When ScMnIr4 [F-43m] is calculated with rMS-RPBEl (remark: not the ground state), the density of states within about 0.2 eV of the Fermi level is 0.910 states/eV per atom, the spin polarisation near the Fermi level is -0.39 % and the largest spin moment on one atom is 4.213 μB.

We ran r2SCAN on Ga8P7Sb [I-42m, no. 121] (-1.6% biaxial strain in the (001) plane) and found that its mean electron effective mass is 0.36 m_e.